HSE06 with spin–orbit coupling gives CB electrons in PbO2 [C2/m] a largest ratio of power factor to scattering time at room temperature of 1.8 ×10¹⁰ W/(m K² s), a largest ratio of power factor to scattering time at 600 K of 4.9 ×10¹⁰ W/(m K² s) and a largest ratio of power factor to scattering time at 900 K of 8.9 ×10¹⁰ W/(m K² s).

HSE06 with spin–orbit coupling predicts that CB electrons in PbSe [Cmcm] has a largest ratio of power factor to scattering time at room temperature of 16 ×10¹⁰ W/(m K² s), a largest ratio of power factor to scattering time at 600 K of 54 ×10¹⁰ W/(m K² s) and a largest ratio of power factor to scattering time at 900 K of 94 ×10¹⁰ W/(m K² s).